Crystal, Symmetry, System, Theory, Result
TiPd7 intermetallic, "C2/m, monoclinic", -, HSE06, density of states within about 0.4 eV of the Fermi level 0.527 states/eV per atom
indium rhenium oxide (In6ReO12), "R-3, rhombohedral", "neutral O interstitial, 38-atom cell", PBEsol, density of states within about 0.4 eV of the Fermi level 0.002 states/eV per atom; net spin moment of the cell 0.000 μB; largest spin moment on one atom 0.000 μB